DFT results

| Crystal | System | Functional | Remark | Result |
|---|---|---|---|---|
| amorphous In-Zn mixed oxide with a molar In-to-Zn ratio of 1:3 | Zn atom (bonded to 4 O at 1.89 to 2.11 Å), defect-free, quenched sample 2 | HSE06 on r²SCAN geometries | such values missed their lab check; a learned potential made the glass | QCC C_Q for Zn-67 28.1 MHz |
| amorphous multicomponent oxide with In, Ga and Zn cations in a mole ratio of 5:1:3 | Zn atom (neighbours O at 1.83, 1.84 and 2.04 Å; nearest metal In at 2.90 Å; 2.4 Å from the defect) at an O vacancy (charge +2; the missing O was bonded to 1 Ga and 2 Zn; nearest metals Zn at 2.4 Å, Zn at 2.5 Å, Ga at 2.7 Å, In at 2.9 Å and Ga at 3.4 Å) | LAK on r²SCAN geometries | such values missed their lab check; a learned potential made the glass; the sign means little, as η is near 1 | QCC C_Q for Zn-67 46.3 MHz; electric-field-gradient (EFG) asymmetry η 0.98 |
| amorphous multicomponent oxide with In, Ga and Zn cations in a mole ratio of 4:2:3 | Zn atom (bonded to 4 O; 3.52 Å from the defect) at an O vacancy holding two H (charge +2; as one H on metal and a hydroxyl; the missing O was bonded to 1 In, 1 Ga and 2 Zn; nearest metals Ga at 1.8 Å, Zn at 2.1 Å, In at 2.5 Å, Zn at 2.9 Å and Zn at 3.5 Å) | HSE06 on r²SCAN geometries | such values missed their lab check; a learned potential made the glass | QCC C_Q for Zn-67 4.5 MHz |
| InGaZnO₄ (amorphous, quench rate = 270 K/ps) | Zn atom (bonded to 4 O; 2.91 Å from the defect) at an O vacancy holding one H (charge +1; as H on metal; the missing O was bonded to 1 Ga and 3 Zn; nearest metals Ga at 1.8 Å, Zn at 2.1 Å, Zn at 2.3 Å, Zn at 2.8 Å and Zn at 2.9 Å) | DFT-r2SCAN | such values missed their lab check; a learned potential made the glass | QCC C_Q for Zn-67 -22.0 MHz; electric-field-gradient (EFG) asymmetry η 0.78 |
| amorphous multicomponent oxide with In, Ga and Zn cations in a mole ratio of 1:1:4 | Zn atom (bonded to 4 O; 2.50 Å from the defect) at interstitial H (charge +1; as a hydroxyl; nearest metals Ga at 2.5 Å, Zn at 2.5 Å, Zn at 2.5 Å, Zn at 2.6 Å and Zn at 2.9 Å) | DFT-r2SCAN | such values missed their lab check; a learned potential made the glass | QCC C_Q for Zn-67 -16.0 MHz; electric-field-gradient (EFG) asymmetry η 0.87 |
| amorphous multicomponent oxide with In, Ga and Zn cations in a mole ratio of 1:1:2 | Zn atom (bonded to 4 O at 1.92 to 2.05 Å), defect-free, quenched sample 6 | DFT-r2SCAN | such values missed their lab check; a learned potential made the glass | QCC C_Q for Zn-67 -21.4 MHz; electric-field-gradient (EFG) asymmetry η 0.75 |
| amorphous multicomponent oxide with In, Ga and Zn cations in a mole ratio of 2:2:1 | Zn atom (bonded to 4 O at 1.85 to 2.13 Å), defect-free, quenched sample 1 | DFT-r2SCAN | such values missed their lab check; a learned potential made the glass | QCC C_Q for Zn-67 34.4 MHz; electric-field-gradient (EFG) asymmetry η 0.84 |
| amorphous multicomponent oxide with In, Ga and Zn cations in a mole ratio of 5:1:6 | Zn atom (bonded to 4 O at 1.91 to 2.02 Å), defect-free, quenched sample 2 | LAK on r²SCAN geometries | such values missed their lab check; a learned potential made the glass | QCC C_Q for Zn-67 23.5 MHz |
| amorphous multicomponent oxide with In, Ga and Zn cations in a mole ratio of 1:4:1 | Zn atom (bonded to 4 O at 1.90 to 1.98 Å), defect-free, quenched sample 2 | r²SCAN with semicore states | such values missed their lab check; a learned potential made the glass | QCC C_Q for Zn-67 15.1 MHz |
| amorphous In-Ga-Zn oxide (In:Ga:Zn = 2:1:2) | Zn atom (bonded to 4 O; 3.35 Å from the defect) at an O vacancy (charge 0; the missing O was bonded to 1 In, 1 Ga and 1 Zn; nearest metals Ga at 1.5 Å, Zn at 1.6 Å, In at 2.2 Å, Zn at 3.3 Å and Zn at 3.4 Å) | DFT-r2SCAN | such values missed their lab check; a learned potential made the glass | QCC C_Q for Zn-67 -40.8 MHz; electric-field-gradient (EFG) asymmetry η 0.46 |
| amorphous multicomponent oxide with In, Ga and Zn cations in a mole ratio of 2:1:3 | Zn atom (bonded to 4 O; to 5 O without the defect; 3.13 Å from the defect) at an O vacancy holding one H (charge -1; as H on metal; the missing O was bonded to 1 In and 2 Zn; nearest metals Zn at 1.9 Å, Zn at 2.2 Å, In at 2.4 Å, In at 2.8 Å and Zn at 3.1 Å) | DFT-r2SCAN | such values missed their lab check; a learned potential made the glass; it may ionize in a larger cell; metals trap two of the electrons, and in HSE06 such forms are almost never as stable as charge +1 | QCC C_Q for Zn-67 -19.6 MHz; electric-field-gradient (EFG) asymmetry η 0.83 |
| amorphous In-Ga-Zn oxide (In:Ga:Zn = 4:1:1) | Zn atom (bonded to 4 O; 3.74 Å from the defect) at an O vacancy (charge 0; the missing O was bonded to 2 In, 1 Ga and 1 Zn; nearest metals Ga at 1.3 Å, In at 2.0 Å, In at 2.4 Å, Zn at 2.5 Å and In at 3.5 Å) | HSE06 on r²SCAN geometries | such values missed their lab check; a learned potential made the glass | QCC C_Q for Zn-67 28.7 MHz |
| amorphous Ga-Zn oxide (Ga:Zn = 1:5) | Zn atom (bonded to 4 O at 1.93 to 2.05 Å) (the higher in coupling of 2 such), defect-free, quenched sample 2 | LAK on r²SCAN geometries | such values missed their lab check; a learned potential made the glass | QCC C_Q for Zn-67 21.6 MHz |
| amorphous multicomponent oxide with In, Ga and Zn cations in a mole ratio of 10:1:1 | Zn atom (bonded to 4 O at 1.97 to 2.06 Å), defect-free, quenched sample 2 | r²SCAN with semicore states | such values missed their lab check; a learned potential made the glass | QCC C_Q for Zn-67 -5.7 MHz |
| amorphous multicomponent oxide with In, Ga and Zn cations in a mole ratio of 2:3:1 | Zn atom (bonded to 4 O at 1.84 to 2.00 Å), defect-free, quenched sample 2 | DFT-r2SCAN | such values missed their lab check; a learned potential made the glass | QCC C_Q for Zn-67 -23.8 MHz; electric-field-gradient (EFG) asymmetry η 0.46 |
| amorphous In-Zn mixed oxide with a molar In-to-Zn ratio of 1:1 | Zn atom (bonded to 4 O; 3.54 Å from the defect) at an O vacancy holding one H (charge +1; as H on metal; the missing O was bonded to 3 In and 1 Zn; nearest metals Zn at 1.9 Å, In at 2.2 Å, In at 2.6 Å, In at 2.7 Å and Zn at 2.7 Å) | HSE06 on r²SCAN geometries | such values missed their lab check; a learned potential made the glass | QCC C_Q for Zn-67 27.1 MHz |